MoSbTi in I4mm by hybrid DFT (HSE06) → computed VBM–CBM gap 0.0 eV
As3PS6 in P2_1 by r²SCAN+D3(BJ) → highest phonon frequency at q = 0 for the cell used in the calculation 473.4 cm⁻¹, enthalpy of mixing ΔH_mix from the P21/c end members As2S3 and P2S3 -1.107 meV per atom
Br4ClCs2ITi in I4mm by DFT (r2SCAN) (remark: doubtful) → conduction-band effective mass 2.62 m0
ε-OTi by DFT-PBEsol (remark: doubtful) → 300 K lattice-scattering resistivity in the basal plane 23.27 micro-ohm cm, c-axis ρ_e-ph at 300 K 23.08 micro-ohm cm, electron-phonon mass enhancement parameter λ 0.097, electron MFP at 300 K 21.66 nm [experiment: OTi (phase not stated): resistivity 170 μΩ cm, resistivity 300 μΩ cm (approximate value, composition within wide homogeneity range)]
CNb2 in P-3m1 by DFT-PBEsol → ρλ product along [001] 19.56 10⁻¹⁶ Ω m²
InN4Sc2Y in C2/m by DFT-PBEsol → cell volume per atom 12 Å3/atom
AgC4K3N4 in R3c by DFT-PBEsol (remark: doubtful) → hole effective mass m_h* harmonically averaged over directions 7.626 m0
AlCuIrNb in F-43m by HISS (remark: without LO-TO splitting) → highest-frequency Γ mode without LO–TO splitting 295 cm⁻¹
GaInSTe in Pm by hybrid DFT (HSE06) → computed VBM–CBM gap 1.4 eV
CsCuSe in Cmcm by DFT-PBEsol → conduction-band effective mass 0.34 m0
HfNSc2 in Immm by PET-OMAD-S (machine-learned potential) → bulk elastic modulus 99 GPa
CrRuTa2 in Fm-3m, on the lattice of Ta2WRu by rMS-RPBEl → magnetization M 0.0 μB/atom